DFT results

Ti8Si(100) surface [I4/mmm], t_film = 12.9 Å | N12 (remark: doubtful: it includes the strain energy of another functional's geometry) | surface energy per unit area: 2.24 J m⁻²
molybdenum dinitride(11-20) surface [P-6m2], t_film = 11.5 Å | PBEsol | vacuum work function: 3.39 eV
TiNb2Ga4 [I4/mmm], W replacing Ti, 1/4 substitution | r²SCAN | lattice parameter along the a axis: 6.478 Å | unit-cell parameter c: 5.513 Å | ⟨dNN⟩ (dopant site, 4-fold coordination): 2.709 Å | ΔV_atom/V_atom: -0.648 %
MgBeSi2P4 [I-4], In replacing Si (site 1 of 2), 1/10 substitution | HSE06 | theoretical electronic gap between occupied and empty levels: 0.000 eV | cell spin magnetic moment: 0.999 μ_B | maximum atom-resolved spin moment: 0.070 μ_B
La5GeSe4 [I4/m], neutral vacant La site (next to 1 Ge and 5 Se), 30 atoms per supercell, pure elements as reference | HSE06 (remark: doubtful: it includes the strain energy of another functional's geometry) | ΔEf: 2.74 eV
Ti2Rh6B [Fm-3m], neutral Ti vacancy, 36-atom cell | r²SCAN | average nearest-neighbor outward relaxation at the defect site: 0.022 Å | largest displacement of a host atom: 0.070 Å
stannite Cu2HgSnSe4 | B3PW91 | theoretical VBM–CBM gap: 0.56 eV [measured: band gap 0.17 eV (tetragonal)]
Hf3Si2 [P4/mbm], Sn replacing Si, 1/12 substitution | PBEsol | density of states within about 0.4 eV of the Fermi energy: 0.653 states/eV per atom